| Compound | Symmetry | Case | Theory | Remark | Ir-rich equilibrium activation enthalpy of diffusion via V_Ir, with its most stable site as the zero of energy [eV] | Activation energy for Ir-vacancy-mediated diffusion at equilibrium under O-rich conditions, referenced to the most stable site [eV] |
|---|---|---|---|---|---|---|
| IrO2 | P42/mnm | dissolved Os, rich limits set by the pure elements or spontaneous vacancies, ignoring other compounds | RPBE on r2SCAN geometries | the same calculation in r2SCAN missed its lab check | 6.23 | 4.40 |